| Formula | Symmetry | Case | Functional | Result |
|---|---|---|---|---|
| La₅LuO₉ | No. 156 | - | GGA-PBEsol | mean atomic volume 15.7 Å3/atom |
| MnCoPt₃Ni₃ | No. 115 | -0.75% isotropic strain within the (001) plane | DFT-LDA | net magnetic moment μ 0.01 μB/atom |
| cotunnite (PbCl₂) | - | +2.25% biaxial strain parallel to (010), zero out-of-plane strain | GGA-PBEsol | strain energy 2.915 meV atom⁻¹; average in-plane stress (σxx + σyy)/2 (tensile > 0) 1.060 GPa |
| Nb₅MoC₃B₃ | No. 156 | - | GGA-PBE | mean atomic volume 11.6 Å3/atom |